TaNb2ReS8 (Imm2), neutral S vacancy (site 2 of 4), 24-atom cell, from the pure elements by r²SCAN+rVV10 => formation energy 2.7 eV
Ta-Co-Ni compound TaCoNi (I4mm), (100)-oriented surface, 6.2 Å film by DFT (r2SCAN) (remark: doubtful: it includes the strain energy of another functional's geometry) => surface energy 3.0 J/m²
YNbAsO (P4/nmm) by DFT-PBEsol => density of states within about 0.2 eV of the Fermi level 0.521 states/eV per atom
hexagonal Gd2O3 (P-3m1) by hybrid DFT (HSE06) => calculated widest gap near the Fermi level 5.227 eV, calculated gap between filled and empty levels 5.227 eV, largest spin moment on one atom 6.921 μB; vs measured: Gd2O3 (Ia-3): band gap = 5.5 eV
Y6SbP2Se3 (P-1), Cl incorporated on the P sublattice, 1 in 6 by DFT (r2SCAN) => substitution energy 1.1 eV
neptunium hydride NpH3 (P-3m1) by DFT-PBEsol => lattice constant a 3.612 Å, lattice constant c 6.497 Å
Y-Zn compound YZn3, (001) film, about 10 Å thick, with Li for the outermost Zn by DFT (r2SCAN) => work function 2.5 eV
K2NbCl2Br4 (110) (C2/m), 11.7 Å film by DFT-PBEsol => surface energy 0.1 J/m²
CsMnTe2 (P-1), neutral Te vacancy (3-fold site), 32-atom cell, from the pure elements by DFT (r2SCAN) => formation energy 1.0 eV
InAl2P2As (P63mc) by PET-OMat-S (machine-learned potential) => shear modulus (Hill average) 35.08 GPa, Young's modulus (Hill average) 89.71 GPa, elastic constant C11 113.3 GPa, elastic constant C12 44.19 GPa, elastic constant C13 39.52 GPa, elastic constant C33 136.3 GPa
lanthanum silver sulfide La5AgS8 (I-4), neutral missing S atom (site 1 of 2), 28-atom cell, from the pure elements by DFT (r2SCAN) => formation energy 3.2 eV
Y3PdAg2 (P-3m1) by HSEsol => density of states within about 0.2 eV of the Fermi level 0.527 states/eV per atom